{"compound": "OH-terminated α-cristobalite SiO2(101) with 4.9 single Si-OH groups per nm²", "system": "band of the Si-O stretch of OH bonded to Si (mixed with the motion of the slab's own bonds; bend of OH bonded to Si; the higher in wavenumber of 2 such; 5 modes per cell) at the reacting site before the step Sn-O-H* + HfCl4 → Sn-O-HfCl3* + HCl (earlier: SnCl4 binds at O-H and loses Cl as HCl, then H2O replaces the grafted group's Cl with OH, releasing HCl (three times)), cell area 1.6 nm²", "method": "r2SCAN+rVV10", "average interatomic distance in the bonds that stretch [angstrom]": 1.618, "axial component of the bond's Cartesian interatomic force constant [eV/Å²]": 28.2, "weight of the assigned motion in the band [%]": 60}